Calculations on CuHgO2 (I41/a) with DFT-r2SCAN yield an energy above competing phases of 40 meV/atom. With DFT-r2SCAN, we obtain for tetragonal CsMnP (cesium manganese phosphide) (P4/nmm) an energy above competing phases of -102 meV/atom. With DFT-r2SCAN, we obtain for tetragonal KCdP (potassium cadmium phosphide) (P4/nmm) an energy above competing phases of -92 meV/atom. With r²SCAN+rVV10, we obtain for AcICl3 (P21) an energy above competing phases of 41 meV/atom. Calculations on orthorhombic Co₂FeInSe₄ (cobalt iron indium selenide) (I2₁2₁2₁) with DFT-r2SCAN yield an energy above competing phases of 92 meV/atom and a states at Fermi level of 0.46 per eV per atom. With r²SCAN+rVV10, we obtain for monoclinic FeNb₂S₄ (iron niobium sulfide) (Pc) an energy above competing phases of 37 meV/atom. Calculations on orthorhombic FeVO₄ (iron vanadium oxide) (Cmmm) with r²SCAN+U yield an energy above competing phases of 162 meV/atom. With DFT-r2SCAN, we obtain for LiSi4C2N3 (Cmc21) an energy above competing phases of 100 meV/atom and a cohesive energy of 5.80 eV/atom. With r²SCAN+U, we obtain for tetragonal AsFeO₄ (I4₁md) an energy above competing phases of 61 meV/atom. Calculations on tetragonal ClI₄Nb (I4) with r²SCAN+rVV10 yield an energy above competing phases of 55 meV/atom. Calculations on tetragonal InPaF₆ (indium protactinium fluoride) (P4₂/m) with DFT-r2SCAN yield an energy above competing phases of 26 meV/atom. Calculations on orthorhombic SrCdSb₂ (strontium cadmium antimonide) (Imm2) with r²SCAN+rVV10 yield an energy above competing phases of 4 meV/atom. Calculations on Na3Mn2O5 (P-1) with r²SCAN+U yield an energy above competing phases of 36 meV/atom. Calculations on Fe2TeO6 (P21) with r²SCAN+rVV10 yield an energy above competing phases of 39 meV/atom. Calculations on ScCoSn (P42/mmc) with DFT-r2SCAN yield an energy above competing phases of 252 meV/atom and a states at Fermi level of 0.69 per eV per atom. With r²SCAN+D4, we obtain for LiRh2Bi6 (R-3) an energy above competing phases of 49 meV/atom and a states at Fermi level of 0.34 per eV per atom.